Calculated properties

When Gd6Ga2CO (Fm-3m) is calculated with r2SCAN meta-GGA, the magnetization M is 4.37 Bohr magnetons per atom.
We ran r²SCAN+D4 on BeZn₃SeTe₃ (Amm2) and found that its calculated bandgap is 1.67 eV.
We ran DFT (PBEsol) on Zr₃In₂Zn (P4/mmm) and found that its average DOS within approximately ±0.2 eV of the Fermi level is 0.708 states/eV per atom, its shear modulus (VRH average) is 51.03 GPa, its isotropic Young's modulus in the Voigt–Reuss–Hill (VRH) scheme is 132.0 GPa, its second-order elastic constant C11 is 161.3 GPa, its second-order elastic constant C12 is 70.41 GPa and its second-order elastic constant C13 is 86.30 GPa.
When Y₂CoPtC (P4/mmm) is calculated with rSCAN, the ΔHf is -0.74 eV per atom.
We ran HSE06 hybrid DFT on RhNiMg₂ (P4/mmm) and found that its ΔHf is -0.44 eV per atom.
We ran PET-MAD-S 1.6 (machine-learned potential) on Y₂Rh₄AlGa₃ (Amm2) and found that its bulk modulus K is 127 GPa.
When MgSe (R3m) (-1.6% uniaxial deformation along [1-100]) is calculated with PET-MAD-S 1.6+D3(BJ) (machine-learned potential), the volume per atom is 25.8 A^3/atom.
When Ga₅PAs₃Sb (R3m) (uniaxial [11-20] strain of +2.25%, laterally clamped) is calculated with PET-OMat-S (machine-learned potential), the elastic strain energy is 4.053 meV atom⁻¹ and the axial stress under uniaxial loading (tensile positive) is 2.299 GPa.
When CsLiGeF6 (P312) (on the lattice of RbLiGeF6) is calculated with HSE06+BSE, the Eb (lowest direct exciton) is 2.748 eV, the lowest bright exciton energy is 6.685 eV and the 589 nm refractive index with excitonic contributions included is 1.514.
We ran PET-MAD-S 1.6 (machine-learned potential) on AgNa₂BiBr₆ (R3) and found that its bulk modulus K is 23 GPa.
When SrZnCuGe₂ (I-4m2) is calculated with r2SCAN meta-GGA, the ΔHf is -0.43 eV per atom.
When Ca₂Pd₃Si (R-3m) (+2% biaxial strain parallel to (11-20)) is calculated with HISS (remark: without LO-TO splitting), the highest Γ-point phonon frequency is 239 1/cm.
When Mg₂Sn₃ (R-3m) is calculated with DFT (PBEsol) (remark: without LO-TO splitting), the highest Γ-point phonon frequency is 210 1/cm.
We ran DFT (PBEsol) on NaCuC₂ (P4/mmm) (+1% uniaxial deformation along [100]) and found that its elastic strain energy is 0.195 meV atom⁻¹ and its axial stress under uniaxial loading (tensile positive) is 0.367 GPa.
We ran DFT (PBEsol) on BaZnO₂ (Cmcm) (remark: without LO-TO splitting) and found that its highest Γ-point phonon frequency is 632 1/cm.
We ran DFT (PBEsol) on WVSiGe (Pmm2) and found that its calculated bandgap is 0.00 eV.